First-principles data

crystal, space group, system, functional, remark, result
"S-covered Ag(111) at a coverage of 10.4 S atoms/nm², starting from the clean surface", -, 0.86 nm² surface cell, r2SCAN+rVV10, "a rebuilt layer, which a real surface needn't reach", "mean Bader charge before the modification, lifted surface Ag bonded to 2 S of the added atoms -0.01 e; average Bader atomic charge after the modification, for lifted surface Ag bonded to 2 of the added S 0.33 e; ⟨d_Ag–Ag⟩ of intact back bonds prior to surface modification (lifted surface Ag bearing 2 added S) 2.882 Å; mean interatomic distance r(Ag–Ag) in the intact back bonds once the surface is modified, for a lifted surface Ag with 2 added S attached 3.052 Å"
"amorphous mixed oxide of indium, gallium and zinc in the atomic proportions 1:3:6", -, "O atom (bonded to 2 In and 2 Zn at 2.03 to 2.12 Å), pristine structure from quench run 6", r²SCAN, such values missed their lab check; a learned potential made the glass, C_Q (e²qQ/h) of ¹⁷O 2.65 MHz; η (EFG) 0.28
CoSi₂, No. 225, "cleavage fracture on a (111) plane decorated with As_Si substitutional defects, fluorite prototype, 2.05 As/nm² or 1 per 4 primitive cells in the plane, uncharged cell, cleavage between planes with d = 1.53 Å, Si outermost on both fracture surfaces", r²SCAN, -, decohesion stress at 0.25 Å opening without atomic relaxation 24.9 GPa; decohesion stress at 0.4 Å opening without atomic relaxation 27.4 GPa; decohesion stress at 0.45 Å opening without atomic relaxation 27.4 GPa; decohesion stress at 0.65 Å opening without atomic relaxation 24.8 GPa; decohesion stress at 0.9 Å opening without atomic relaxation 19.2 GPa; decohesion stress at 1.4 Å opening without atomic relaxation 6.74 GPa
Al₂O₃ on the As-terminated GaAs(001) surface, -, "As dangling bond (backed by two Ga) (charge -1; 0.5 Å into the GaAs from the interface; nearest its centre are As at 0.0 Å, Ga at 2.4 Å and Ga at 2.5 Å) in a stack", PBEsol on HSE06 geometries, atoms' shifts narrowly missed their lab check; one small model of the interface, "defect-induced As 3d BE shift in the initial-state approximation (one atom, 0.0 Å from the defect center) -0.75 eV; defect-induced Ga 2p BE shift in the initial-state approximation (one atom, 2.4 Å from the defect center) -0.30 eV; defect-induced Ga 2p BE shift in the initial-state approximation (one atom, 2.5 Å from the defect center) -0.32 eV; defect-induced Al 2p BE shift in the initial-state approximation (one atom, 2.7 Å from the defect center) -0.35 eV; defect-induced O 1s BE shift in the initial-state approximation (one atom, 3.0 Å from the defect center) -0.57 eV; defect-induced O 1s BE shift in the initial-state approximation (one atom, 3.2 Å from the defect center) -0.39 eV"
α-Ge, -, "V_Ge-Fᵢ complex, charge state -1, total spin S = 1, near-Cs symmetry, experimental lattice constants", PBEsol on HSE06 geometries, the ground state is unsure; probably depends on the cell's size; not a gapped ground state in this method, combined contribution of all fluorine atoms to the net spin magnetisation 0.04 electrons; combined contribution of all germanium atoms to the net spin magnetisation 1.96 electrons
the reaction PF* → F* + P* on Rh(100), -, -, optB88-vdW//rev-vdW-DF2, the same calculation in rev-vdW-DF2 missed its lab check, activation energy from the adsorbed reactant 1.33 eV
"freestanding (0001)-oriented film of wurtzite ZnO (P63mc, 7 cation layers thick)", -, "2×2 cell, with 2 × (OH⁻ added on the positive face and H⁺ added on the negative face), doped with 2 N for O and 1 O vacancy per 36 Å² cell, dopants in the middle layers", PBEsol on r2SCAN+rVV10 geometries, "not checked against measurements; unsure, as the film's gap is nearly or fully closed in r2SCAN+rVV10", "N solution energy E_sol (NH₃ as source, H₂O as by-product) 2.685 eV per N"
reaction GaCl₂(NiPr₂)(g) → GaCl₂(g) + NiPr₂(g), -, -, r2SCAN-D4//ωB97X-D3(BJ), not checked against measurements, BDE(0 K) 2.88 eV
amorphous Ga-Zn oxide (Ga:Zn = 1:1), -, "O atom (bonded to 1 Ga and 2 Zn; 3.38 Å from the defect) at an O vacancy (charge +2; the missing O was bonded to 4 Zn; nearest metals Zn at 1.8 Å, Zn at 2.1 Å, Zn at 2.4 Å, Zn at 2.5 Å and Ga at 3.0 Å)", r²SCAN, "not checked against measurements; a learned potential made the glass; without the cell's charged background, about 0.2 eV higher per unit of positive charge; with the core hole its sign may differ", "initial-state contribution to the O 1s binding energy shift from the average over O atoms in the defect-free film 0.27 eV; ΔEB(O 1s, initial state) with respect to the same site in the defect-free cell 0.20 eV"
a shorted capacitor of tetragonal (P4mm) PbTiO3 (001) between Cr(001) electrodes, -, "16 cation planes thick, ending in TiO2 below and PbO above, bcc Cr strained to fit the film, abrupt single-domain model", RPBE on r2SCAN+rVV10 geometries, not checked against measurements; an energy is sensitive to spin, ΔE (Pup state minus P_down state) 0.38 J/m^2
Si-I, -, "Pt_Si-Cᵢ complex, total magnetization (μB): 0 for q = 0, 1 for q = -1, metastable minimum for q = 0", HISS, "the same atoms are lower as another defect; a lower electronic state was found; the carrier changes its orbital on the way; from an extrapolated curve; such barriers missed their lab check, and real ones can be far lower", "ΔEb for electron capture, q = 0 (classical, from potential energy curves along the configuration coordinate) 0.00 eV; classical hole-capture energy barrier from the crossing of the configuration-coordinate curves, initial charge -1 0.03 eV"
MoS₂ multilayer of 6 layers in the AbA BcB CaC BcB CaC AbA stacking order, -, "stacking sequence read from the bottom up, capital letters denote anions", rev-vdW-DF2, not checked against measurements; this method probably binds layers somewhat too strongly, interlayer binding energy per interface 22.66 meV/Å^2
"2×1-reconstructed 3C-SiC(001) surface, otherwise fully H-terminated", -, "reaction SiH4(g) → SiH3* + H* (dissociative adsorption) at the two atoms of one dimer (bare Si and bare Si), 1.52 nm² surface cell", r2SCAN+rVV10, -, d(Si–Si) at the TS (bond formed) 3.07 Å; d(H–Si) at the TS (bond formed) 1.59 Å; TS bond length of the Si–H bond that is cleaved 1.80 Å; lower bound on ν_imag at the transition state 260 cm-1
HfZrO4, Pc, "interstitial N, net spin 1 μB at charge 0 and 0 μB at charge -1", HSE06, such values missed their lab check, "Franck–Condon shift dFC in charge state 0, from the geometry of charge state -1 1.76 eV; Franck–Condon shift dFC in charge state -1, from the geometry of charge state 0 1.67 eV"
wurtzite AlN, P63mc, "B on Al's site next to Li on Al's site, charge -2", r²SCAN, "such values missed their lab check, which had only other elements", "initial-state Al 2p core-level binding-energy shift relative to the perfect crystal (single atom 2.5 Å from the defect center, lower value of the 2 inequivalent sites at that distance) -1.12 eV; initial-state ΔEB(Al 2p) w.r.t. perfect crystal (one atom at r = 2.5 Å from defect center, higher-valued of 2 site types at this r) -1.00 eV; initial-state Al 2p core-level binding-energy shift relative to the perfect crystal (single atom 2.6 Å from the defect center, lower value of the 2 inequivalent sites at that distance) -1.14 eV; initial-state ΔEB(Al 2p) w.r.t. perfect crystal (one atom at r = 2.6 Å from defect center, higher-valued of 2 site types at this r) -0.98 eV; initial-state Al 2p core-level binding-energy shift relative to the perfect crystal, averaged over 2 atoms 3.4 Å from the defect center -1.16 eV; initial-state Al 2p core-level binding-energy shift relative to the perfect crystal, averaged over 3 atoms 4.0 Å from the defect center -0.65 eV"
"ZrSSe/ZrS₂ heterobilayer, ZrSSe top layer (S-Zr-Se from below) offset by 7/12 of the cell's long diagonal from AbC CbA stacking", -, "in-plane positions lettered from the bottom up, anions as capitals, layers strained to match, AbC AcB corresponds to 1/3", r2SCAN+rVV10, not checked against measurements, total energy relative to the AbC AcB stacking 6.09 meV per unit cell; vertical distance between the nearest atomic planes of adjacent layers 3.111 Å; electrostatic potential difference (vacuum above minus vacuum below) -63.5 mV